First-principles data

With PET-OMAD-S (machine-learned potential), we obtain for La4ZnAg2Ga [No. 160] (R3m ordering, 25% unlike pairs) a relative energy vs. the R-3m ordering with 100% heteroatomic pairs of -7.916 meV atom⁻¹.
With SevenNet-0 (machine-learned potential), we obtain for ordered Mg0.5Zn0.5ZrPt2 [No. 160] (R3m ordering, 50% unlike pairs) a relative energy vs. the R-3m ordering with 100% heteroatomic pairs of 50.88 meV atom⁻¹.